Calculated properties

amorphous phase of In-Ga-Zn-O with 2:1:3 cation stoichiometry, In atom (bonded to 5 O; 3.20 Å from the defect) at interstitial H (charge +1; as a hydroxyl; nearest metals In at 2.6 Å, Ga at 2.6 Å, In at 2.7 Å, In at 3.1 Å and In at 3.2 Å) by LAK on r²SCAN geometries (remark: such values missed their lab check, which had only other elements; a learned potential made the glass; includes a lasting rearrangement of the glass) → ¹¹⁵In NQCC (C_Q) -211 MHz
pre-reaction complex of the gas-phase protolysis TiHF<sub>3</sub> + H<sub>2</sub> → TiH<sub>2</sub>F<sub>2</sub> + HF, singlet state by ωB97X-D3(BJ) → entropy minus the summed entropies of the isolated reactants, all at 1 bar and 298 K -74.3 J/(mol K), overall charge on the first reactant's atoms by Hirshfeld (stockholder) partitioning -0.05 e
non-crystalline In-Ga oxide of metal composition In:Ga = 1:2, O atom (bonded to 3 In and 1 Ga; 3.55 Å from the defect) at interstitial H (charge +1; as a hydroxyl; nearest metals Ga at 2.3 Å, In at 2.7 Å, Ga at 3.1 Å, In at 3.3 Å and Ga at 3.3 Å) by r2SCAN (remark: such values missed their lab check; a learned potential made the glass) → ¹⁷O NMR quadrupolar coupling parameter C_Q -2.83 MHz, η<sub>Q</sub> 0.69
anatase TiO2 with 1 Zn for Ti and 2 F for O in 16 formula units, lowest arrangement found, stress-free, space group P-4m2, the ideal anatase cell's axes a ≤ b by r²SCAN+rVV10 (remark: this method missed its lab check) → soft TO mode frequency for E ∥ a 242 cm⁻¹, soft-mode wavenumber along b 242 cm⁻¹, soft-mode frequency (E ∥ c) 336 cm⁻¹, proportion of the ionic dielectric response along a arising from the soft phonon 0.45, fractional soft-mode contribution to ε<sub>ion</sub> along b 0.45, relative contribution of the soft mode to the lattice dielectric constant along c 0.62
bare TiN (100) substrate, S atom (bonded to 2 O, and to Ti of the surface) of intact adsorbed SO2, adsorbed at an areal density of 0.86/nm² by RPBE ΔSCF on r²SCAN+rVV10 geometries (remark: its lab check passed, but had no case like this) → E<sub>B</sub>(S 2p3/2) (E<sub>F</sub> = 0, calibrated to one experimental line) 164.47 eV
near-interface Si dangling bond (back bonds to two Si, one O) with Br added, HfO<sub>2</sub>/SiO<sub>2</sub> on Si(001), depth 0.5 Å in the Si, lower (001) face against SiO<sub>2</sub>, interface 4 by HSE06 (remark: one site in one model; the site was built around H, so may be tight; a lower structure may be missing; its depth differs with its charge; not checked against measurements) → energy change on passivation, with atoms exchanged with Br<sub>2</sub> molecules and the Fermi level at the centre of the silicon band gap (negative if energy is released) -2.53 eV, passivation energy with HBr, releasing 1/2 H<sub>2</sub> (negative if exothermic, Fermi level at Si midgap) -1.98 eV
OH-terminated 4H-SiC(0001), one OH per outermost Si atom, ordered monolayer of the aminosilane C16H34F3NSi (O-H* + R-SiMe2(NMe2) → O-SiMe2R* + HNMe2, R = 12,12,12-trifluorododecyl), coverage 2.04 molecules nm⁻², 1 per surface cell by r²SCAN+rVV10 on rev-vdW-DF2 geometries (remark: not checked against measurements; on the hexagonally stacked one of this polytype's two terraces; the reference surface relaxed to a lower form) → ΔE<sub>rxn</sub> per molecule (vs uncoated surface + gas, negative if favourable) -1.10 eV
the gas-phase ligand exchange ScH2Br + AlH3 → ScH3 + AlH2Br by ωB97X-D3(BJ) → Sc-H bond length in the first product (bond formed by the reaction) 1.82 Å, Mayer bond order (MBO) of the newly formed Sc–H bond in the first product 0.96, q_Sc (Hirshfeld, product 1) 0.73 e, Al-Br bond length in the second product (bond formed by the reaction) 2.25 Å, Mayer bond index for the Al-Br bond formed in the second product 1.18, net charge on Al in the second product from Hirshfeld population analysis 0.49 e